At the r2SCAN+U+rVV10 level, Tl2MnCrBr6 (I4/m, no. 87) shows a sizes of spin moments (with spin-orbit coupling, Mn) of 4.50 μB and a sizes of spin moments (with spin-orbit coupling, Cr) of 3.59 μB.
According to r²SCAN, Bi3CmO6 (R3, no. 146) has an energy of formation of -1.79 eV/atom.
According to r²SCAN, Sc6PdIn3 (P2_1/m, no. 11) has a nearest neighbours (Sc–Pd) of 2.59 Å, a nearest neighbours (Sc–In) of 2.94 Å and a nearest neighbours (Sc–Sc) of 3.12 Å.
According to HSE06, Mg2InCr3S8 (R-3m) has a calculated least direct gap of 2.74 eV.
At the r2SCAN+rVV10 level, Na5P3O10·6H2O (P-1) shows a mean Bader charge (Na) of 0.89 e, a mean Bader charge (H) of 0.62 e, a mean Bader charge (P) of 3.85 e and a mean Bader charge (O) of -1.46 e.
According to r²SCAN, FePd2 (P-3m1, no. 164) has a resistivity times mean free path along worst axis of 13.5 ×10⁻¹⁶ Ω m² and a spin polarisation of current of 21 %.
According to r²SCAN, MgPd4Cu (C2/m, no. 12) has an interband ε2 (3 eV) of 9.6 and an interband ε2 (5 eV) of 5.7.
According to r²SCAN, BaGaB4O8(OH)·H2O (P-1, no. 2) has a quadrupole coupling size (Ga) of 9.12 MHz and a highest NQR line (Ga) of 4.68 MHz.
At the r2SCAN+rVV10 level, Pt2Te3S (C2/m) shows a resistivity times mean free path along worst axis of 85.3 ×10⁻¹⁶ Ω m².
According to r2SCAN+rVV10, CaIn2Sb2 (P6_3/mmc, no. 194) has a states at Fermi level with spin-orbit coupling of 0.04 per eV per atom.
At the r²SCAN level, CaGa (Cmcm, no. 63) shows an interband ε2 (0.5 eV) of 10, an interband ε2 (0.75 eV) of 12, an interband ε2 (1 eV) of 12, an interband ε2 (1.25 eV) of 20, an interband ε2 (1.5 eV) of 24 and an interband ε2 (2 eV) of 15.
At the r²SCAN level, Pb2ZnSi2O7 (P-42_1m, no. 113) shows an electron mass (in the ab plane) of 0.41 m_e and an electron mass (along c) of 0.36 m_e.